Calculated properties

PBEsol on HSE06 geometries gives W at the Hf position neighboring the O self-interstitial in ordered Hf₀.₅Zr₀.₅O₂ in No. 7 (polar orthorhombic phase, alternating Hf/Zr (001) layers, charge state -1, S = 1/2, approximately C1 symmetry) a net spin on all the Hf atoms of 0.02 electrons, a net spin on all the O atoms of 0.23 electrons, a net spin on all the W atoms of 0.69 electrons and a net spin on all the Zr atoms of 0.06 electrons.